{"compound": "Mg₂Pb₂S₃Se", "space_group": "Cmm2, no. 35", "method": "GAM", "CBM effective mass [mₑ]": 0.52}
{"compound": "In₂Se₃", "space_group": "R3̄m, no. 166", "system": "using the In₂S₃ cell parameters", "method": "r2SCAN+D3(BJ)", "D(E) averaged from about 0.2 eV below to about 0.2 eV above E_F [states/eV per atom]": 0.090}
{"compound": "La₂TaNbO₈", "space_group": "P1̄, no. 2", "system": "using the Lu₂TaNbO₈ cell parameters", "method": "HSE06", "calculated direct band gap [eV]": 5.278}
{"compound": "BaRhSbO6", "space_group": "P-31c", "method": "GGA-PBEsol", "maximum local spin moment [μB]": 1.012}
{"compound": "Ca₄AgTiN₂", "space_group": "Amm2, no. 38", "method": "GGA-PBEsol", "mean atomic volume [Å³ per atom]": 20.8}
{"compound": "Ba4SbAsBr2", "space_group": "I-4m2", "method": "LAK", "remark": "doubtful: it includes the strain energy of another functional's geometry", "ΔH_f [eV/atom]": -1.82}
{"compound": "Mn₄Cu₃Al", "space_group": "Immm, no. 71", "method": "GGA-PBEsol", "D(E) averaged from about 0.2 eV below to about 0.2 eV above E_F [states/eV per atom]": 0.832}
{"compound": "PtMo2Se2Te4", "space_group": "P-6m2", "system": "+2% biaxial strain in the (0001) plane", "method": "MS-PBEl", "D(E) averaged from about 0.2 eV below to about 0.2 eV above E_F [states/eV per atom]": 0.353}
{"compound": "Mg₂NiCd", "space_group": "Fm3̄m, no. 225", "method": "GGA-PBEsol", "remark": "without LO-TO splitting", "highest-frequency Γ mode without LO–TO splitting [1/cm]": 264}
{"compound": "MnCo₂Pb", "space_group": "Fm3̄m, no. 225", "system": "using the MnCo₂Sn cell parameters", "method": "PBEsol+DMFT", "calculated energy band gap [eV]": 0.00}
{"compound": "LiCd₂GaSe₃S", "space_group": "Cm, no. 8", "system": "Cm configuration, 67% heteroatomic pairs", "method": "HSE06", "length of lattice vector a [Å]": 8.430, "unit-cell edge length b [Å]": 8.425, "lattice parameter c [Å]": 7.072, "density [g/cm³]": 4.669, "average nearest-neighbor distance ⟨d_NN⟩ [Å]": 2.431}
{"compound": "RbLaSe₂", "space_group": "R3̄m, no. 166", "method": "HSE06", "calculated energy band gap [eV]": 3.07}
{"compound": "Nb₃Al₂", "space_group": "P4/mbm, no. 127", "system": "at 10 gigapascals", "method": "LAK", "calculated energy band gap [eV]": 0.00}
{"compound": "La2Rh4PtBi3", "space_group": "P-4m2", "method": "HSE06", "min. optical phonon freq. at Γ (imag. as negative) [1/cm]": 36.56}
{"compound": "CrRh₁₂Zn₃", "space_group": "P4/mmm, no. 123", "method": "HSE06", "calculated energy band gap [eV]": 0.00}
{"compound": "VSiC2", "space_group": "R3m", "method": "rSCAN", "D(E) averaged from about 0.2 eV below to about 0.2 eV above E_F [states/eV per atom]": 0.491, "mean carrier speed at the Fermi energy [10⁵ m/s]": 2.647}